Q: What does DFT-r2SCAN give for ordered Si0.5Sn0.5 (space group P3m1, trigonal)?
A: The strong-absorption edge at α = 10 × 10⁴ cm⁻¹ is 1.910 eV, the optical reflectance for 589 nm light is 45.31 %, the real part of the complex refractive index at 589 nm is 4.948, the optical constant k at λ = 589 nm is 0.902, the real part of the complex refractive index at 193 nm is 0.790 and the optical constant k at λ = 193 nm is 2.346.